| Compound | Symmetry | System | lab value | Functional | Remark | Result |
|---|---|---|---|---|---|---|
| CoCr₄MnSe₈ | F4̄3m, #216 | - | - | MACE-MPA-0 (machine-learned potential) | not the ground state | V/N 20.9 A^3/atom |
| rutile O₂Sn | - | (100) plane strained biaxially by +0.75% | O2Sn (P42/mnm): band gap 3.5 eV (n-type electrode) | OFR2 | - | theoretical minimum vertical band gap 0.968 eV |
| ordered Mg₀.₂₅Hg₀.₂₅Zn₀.₅Se | I4̄2m, #121 | - | - | PET-OMat-S+D3(BJ) (machine-learned potential) | - | minimum optical phonon frequency ω_min at the Γ point (imaginary modes negative) 38.85 1/cm; average lattice thermal conductivity at 300 K 2.530 W/m·K; phonon thermal conductivity perpendicular to the c-axis at 300 K 2.801 W/m·K; lattice thermal conductivity κL along c at 300 K 1.989 W/m·K; lattice thermal conductivity (κxx + κyy + κzz)/3 at 300 K with one isotope per element 2.568 W/m·K |
| Pd₂Ta₃ | I4/mmm, #139 | cell parameters taken from V₃Pd₂ | - | r2SCAN | - | density of states within about 0.2 eV of the Fermi energy 0.565 states/eV per atom; direction-averaged Drude plasma frequency 6.046 eV; Drude plasma frequency for light polarized in the basal plane 6.805 eV; c-axis Drude plasma frequency 4.131 eV; directionally averaged resistivity–mean free path product 8.783 10⁻¹⁶ Ω m²; resistivity–mean free path product in the basal plane 6.817 10⁻¹⁶ Ω m² |